First-principles data

| Formula | Space group | System | Method | Remark | Result |
|---|---|---|---|---|---|
| Co3Pd | P63/mmc | spins alternating (0001) planes | DFT-PBEsol | - | magnetic moment 0.00 μB per atom |
| MnTcF6 | No. 225 | magnetic moments reversed on every other (111) plane | WC | - | magnetic moment 0.00 μB per atom |
| Ti6Al3C2N | No. 182 | - | MGGAC | - | density of states within about 0.4 eV of the Fermi level 0.382 states/eV per atom |
| PdPtCu4Zn6 | I4/mmm | - | AM05 | doubtful: it includes the strain energy of another functional's geometry | formation energy -0.25 eV per atom |
| C4H4TlI3N2 | No. 2 | - | PET-OMat-S+D3(BJ) (machine-learned potential) | - | volume 20.6 Å³ per atom |
| Sr4BaS5 | No. 139 | - | DFT-r2SCAN | - | volume 28.8 Å³ per atom |
| Tm2PdPtBi2 | No. 115 | - | DFT-r2SCAN | - | magnetic moment 0.57 μB per atom |
| RuCu3Al3 | No. 160 | -1% [11-20] uniaxial strain | optPBE-vdW | - | calculated band gap 0.00 eV |
| Sr2ZrPbO6 | P21/c | - | DFT-r2SCAN | - | median energy of the optical transitions 7.897 eV |
| La6FeCoSn2 | No. 107 | -3% [100] uniaxial strain | optB86b-vdW | - | density of states within about 0.2 eV of the Fermi level 0.670 states/eV per atom |
| MgMnCu2N | P4/mmm | - | DFT-HSE06 | - | density of states within about 0.4 eV of the Fermi level 0.220 states/eV per atom; largest spin moment on one atom 3.556 μB |
| C6H12N2O8 | No. 2 | under 6 GPa | HSE06+D3 | - | calculated smallest direct gap 5.290 eV; hole mass (harmonic mean over directions) 2.663 m_e |